DFT results

At the HISS level, H_i in the interfacial region of GeO₂ on Ge(110) (host a-GeO₂, depth from interface 2: 0.9 Å, bonded neighbors: 1 O at q = +1, 1 O at q = -1) (remark: one site in one model; shallow levels aren't counted; includes a wider rearrangement of the stack; the H stays a proton, with its electrons on the stack's own atoms) shows a q(EF = E_VBM), Ge of 1 e and a stable charge state with the Fermi level at the conduction band minimum of Ge of -1 e.